the elementary step Al(C$_{2}$H$_{5}$)* + * → Al* + C$_{2}$H$_{5}$* on Al$_{3}$Sc(111) (Al/Sc termination) was studied in optB88-vdW//rev-vdW-DF2 (remark: the same calculation in rev-vdW-DF2 missed its lab check), where its energy barrier for the surface reaction from the adsorbed initial state equals 1.14 eV.

the reaction AlI* → Al* + I* on Mo(111) was studied in RPBE//rev-vdW-DF2 (remark: the saddle is mainly another motion than the bond's breaking), where its energy barrier for the surface reaction from the adsorbed initial state equals 0.09 eV and its transition-state energy relative to the gas-phase reactant equals -3.20 eV.

Within rev-vdW-DF2, the H-transfer step from adsorbed CCC(CH$_{3}$)CO to the Ru(10$\bar{1}$5) surface, CCC(CH$_{3}$)CO* → CCC(CH$_{2}$)CO* + H* (remark: this method missed its lab check) is found to have an energy barrier for the surface reaction from the adsorbed initial state of 0.86 eV.

Within RPBE//rev-vdW-DF2, splitting of chemisorbed CH$_{3}$C(CH$_{2}$)NH$_{2}$ into adsorbed CH$_{3}$C(CH$_{2}$)NH and a hydrogen adatom on Si-terminated NiSi$_{2}$(111) is found to have an energy barrier for the surface reaction from the adsorbed initial state of 0.62 eV and a transition-state energy relative to the gas-phase reactant of 0.27 eV.

the H-transfer step from adsorbed CH$_{3}$COH to the Rh(111) surface, CH$_{3}$COH* → CH$_{3}$CO* + H* was studied in rev-vdW-DF2 (remark: this method missed its lab check), where its energy barrier for the surface reaction from the adsorbed initial state equals 0.46 eV.

surface decomposition of SiClCH₃* to SiCH₃* + Cl* on the Si termination of tetragonal-phase WSi₂(112) was studied in optB88-vdW//rev-vdW-DF2 (remark: the same calculation in rev-vdW-DF2 missed its lab check), where its energy barrier for the surface reaction from the adsorbed initial state equals 0.33 eV.

the H-transfer step from adsorbed CH$_{3}$N(CH$_{2}$)NH$_{2}$ to the Ni(111) surface, CH$_{3}$N(CH$_{2}$)NH$_{2}$* → CH$_{3}$N(CH)NH$_{2}$* + H* was studied in r2SCAN+rVV10//rev-vdW-DF2 (remark: the same calculation in rev-vdW-DF2 missed its lab check), where its energy barrier for the surface reaction from the adsorbed initial state equals 0.65 eV.

Within r2SCAN+rVV10//rev-vdW-DF2, the H-transfer step from adsorbed H$_{2}$O to the Cu(111) surface, H$_{2}$O* → OH* + H* (remark: the same calculation in rev-vdW-DF2 missed its lab check) is found to have an energy barrier for the surface reaction from the adsorbed initial state of 1.18 eV and a transition-state energy relative to the gas-phase reactant of 0.73 eV.

Within r2SCAN+rVV10//rev-vdW-DF2, the H-transfer step from adsorbed CH$_{3}$NCH to the Ir(111) surface, CH$_{3}$NCH* → CH$_{2}$NCH* + H* (remark: the same calculation in rev-vdW-DF2 missed its lab check) is found to have an energy barrier for the surface reaction from the adsorbed initial state of 0.85 eV.

*SiClI$_{2}$ → *SiClI + *I on C54-TiSi$_{2}$(111) (Si-terminated) was studied in RPBE//rev-vdW-DF2, where its energy barrier for the surface reaction from the adsorbed initial state equals 0.05 eV.

the reaction CH$_{3}$CH(CH$_{3}$)CH$_{3}$* → CH$_{3}$C(CH$_{3}$)CH$_{3}$* + H* on Ru/Si-terminated CsCl-type RuSi(110) was studied in rev-vdW-DF2 (remark: this method missed its lab check), where its energy barrier for the surface reaction from the adsorbed initial state equals 1.29 eV and its transition-state energy relative to the gas-phase reactant equals 0.80 eV.

Mo(HN(CH$_{3}$)$_{2}$)(NH)* → Mo(NH)* + HN(CH$_{3}$)$_{2}$* on the Mo/N-terminated β-Mo$_{2}$N(001) surface was studied in RPBE//rev-vdW-DF2, where its energy barrier for the surface reaction from the adsorbed initial state equals 1.29 eV.

the reaction CH3NHC* → CH2NHC* + H* on Ni-terminated δ-Ni2Si(100) (axes b < a < c) was studied in optB88-vdW//rev-vdW-DF2 (remark: the same calculation in rev-vdW-DF2 missed its lab check), where its energy barrier for the surface reaction from the adsorbed initial state equals 1.07 eV.

the decomposition of chemisorbed or physisorbed CH$_{3}$N(CH$_{2}$)CH$_{2}$CHN(C)CH$_{3}$ to surface-bound CH$_{3}$N(C)CHCH$_{2}$N(CH$_{2}$)CH$_{2}$ and H on Al/Co-terminated CoAl(110) was studied in RPBE//rev-vdW-DF2, where its energy barrier for the surface reaction from the adsorbed initial state equals 0.87 eV.

Within r2SCAN+rVV10//rev-vdW-DF2, the reaction CH* → C* + H* on Si-terminated CoSi2(111) (remark: the same calculation in rev-vdW-DF2 missed its lab check; the surface itself rearranges) is found to have an energy barrier for the surface reaction from the adsorbed initial state of 1.39 eV.

the decomposition of chemisorbed or physisorbed CH$_{3}$CHCH to surface-bound CH$_{2}$CHCH and H on Hf/N-terminated HfN(100) was studied in r2SCAN+rVV10//rev-vdW-DF2 (remark: the same calculation in rev-vdW-DF2 missed its lab check; the program warned about an electronic state), where its energy barrier for the surface reaction from the adsorbed initial state equals 1.07 eV.

Within r2SCAN+rVV10//rev-vdW-DF2, splitting of chemisorbed SiH$_{2}$CH$_{3}$ into adsorbed SiHCH$_{3}$ and a hydrogen adatom on Si-terminated Mo$_{5}$Si$_{3}$(110) (remark: the same calculation in rev-vdW-DF2 missed its lab check; the barrier may be too low, as DFT didn't follow the whole path) is found to have an energy barrier for the surface reaction from the adsorbed initial state of 0.60 eV.

the surface reaction SiH$_{3}$Cl(a) → SiH$_{2}$Cl(a) + H(a) on the Si termination of TiSi(210) (unit cell axes b < c < a) was studied in r2SCAN+rVV10//rev-vdW-DF2 (remark: the same calculation in rev-vdW-DF2 missed its lab check), where its energy barrier for the surface reaction from the adsorbed initial state equals 0.20 eV and its transition-state energy relative to the gas-phase reactant equals -1.27 eV.

Within optB88-vdW//rev-vdW-DF2, the reaction Ni(iPr-dad)2* → Ni(CH3CH(CH3)NCHCHNC(CH3)CH3)(iPr-dad)* + H* on Ni/Si-terminated NiSi(111) precovered with 13.0 Si per nm² (1.54 nm² cell, iPr-dad: 1,4-diisopropyl-1,4-diazabutadiene) (remark: the same calculation in rev-vdW-DF2 missed its lab check on clean surfaces' barriers; the search may have missed a lower arrangement of the layer) is found to have an energy barrier for the surface reaction from the adsorbed initial state of 0.61 eV and a transition-state energy relative to the gas-phase reactant of -0.88 eV.

splitting of chemisorbed MoO(OH)Br$_{2}$ into adsorbed MoO$_{2}$Br$_{2}$ and a hydrogen adatom on Si-terminated Mo$_{3}$Si(110) was studied in r2SCAN+rVV10//rev-vdW-DF2 (remark: the same calculation in rev-vdW-DF2 missed its lab check), where its energy barrier for the surface reaction from the adsorbed initial state equals 1.30 eV.

Within r2SCAN+rVV10//rev-vdW-DF2, Ta–ligand bond breaking in Ta(N(CH$_{3}$)$_{2}$)5* to form Ta(N(CH$_{3}$)$_{2}$)4* and N(CH$_{3}$)$_{2}$* on the Al-terminated Al$_{3}$Ta(110) slab (remark: the same calculation in rev-vdW-DF2 missed its lab check) is found to have an energy barrier for the surface reaction from the adsorbed initial state of 0.27 eV and a transition-state energy relative to the gas-phase reactant of -0.61 eV.

Mo(CO)$_{2}$(ads) → Mo(CO)(ads) + CO(ads) on hexagonal MoSi$_{2}$(10$\bar{1}$1) (Si termination) was studied in rev-vdW-DF2 (remark: this method missed its lab check; the surface itself rearranges; only an estimate, as no saddle converged), where its energy barrier for the surface reaction from the adsorbed initial state equals 0.77 eV.

RuCl2(CO)2_ads → RuCl(CO)2_ads + Cl_ads on aluminum-terminated RuAl(100) was studied in RPBE//rev-vdW-DF2 (remark: the barrier may be too low, as DFT didn't follow the whole path; the top lies below the separated reactants or products), where its energy barrier for the surface reaction from the adsorbed initial state equals -0.08 eV.

CH$_{2}$N* dissociation into CH$_{2}$* and N* on the N-terminated ε-TaN(10$\bar{1}$1) surface was studied in optB88-vdW//rev-vdW-DF2 (remark: the same calculation in rev-vdW-DF2 missed its lab check), where its energy barrier for the surface reaction from the adsorbed initial state equals 1.50 eV.

Within rev-vdW-DF2, the reaction Cu(iPr-amd)* → Cu(CH3CH(CH2)NC(CH3)NCH(CH3)CH3)* + H* on Al-terminated θ-CuAl2(001) (iPr-amd: N,N'-diisopropylacetamidinate) (remark: this method missed its lab check) is found to have an energy barrier for the surface reaction from the adsorbed initial state of 1.45 eV and a transition-state energy relative to the gas-phase reactant of -2.87 eV.

acetylacetonate transfer from adsorbed Al(CH$_{3}$CH(CH$_{2}$)CH$_{3}$)(acac) to the Al/Ni-terminated NiAl(110) surface leaving adsorbed Al(CH$_{3}$CH(CH$_{2}$)CH$_{3}$) (acac: acetylacetonate) was studied in r2SCAN+rVV10//rev-vdW-DF2 (remark: the same calculation in rev-vdW-DF2 missed its lab check; DFT didn't follow the whole path), where its energy barrier for the surface reaction from the adsorbed initial state equals 1.11 eV.

Within RPBE//rev-vdW-DF2, the surface reaction C$_{2}$H$_{5}$(a) → CH$_{3}$(a) + CH$_{2}$(a) over Si-terminated IrSi(011) (axes b < a < c) is found to have an energy barrier for the surface reaction from the adsorbed initial state of 2.13 eV.

the reaction Ti(NH)Cl3* → TiNCl3* + H* on N/Ti-terminated TiN(100) was studied in rev-vdW-DF2 (remark: this method missed its lab check), where its energy barrier for the surface reaction from the adsorbed initial state equals 1.54 eV.

the decomposition of chemisorbed or physisorbed SiHF$_{3}$ to surface-bound SiF$_{3}$ and H on Si/Ti-terminated Ti$_{5}$Si$_{3}$(0001) was studied in rev-vdW-DF2 (remark: this method missed its lab check; the program warned about an electronic state; the barrier may be too low, as DFT didn't follow the whole path; it probably has a faster way to split), where its energy barrier for the surface reaction from the adsorbed initial state equals 0.33 eV and its transition-state energy relative to the gas-phase reactant equals -1.56 eV.

Within r2SCAN+rVV10//rev-vdW-DF2, the reaction SiClI2* → SiClI* + I* on Si-terminated ZrSi2(021) (axes c < a < b) (remark: the same calculation in rev-vdW-DF2 missed its lab check) is found to have an energy barrier for the surface reaction from the adsorbed initial state of 0.35 eV.